Simulation summary

[MS2] HgCu₂SiSeS₃ (Cm) (remark: doubtful: it includes the strain energy of another functional's geometry): excess enthalpy over a mechanical mixture of I4̄2m Cu₂HgSiS₄ and I4̄2m Cu₂HgSiSe₄ = 3.609 meV per atom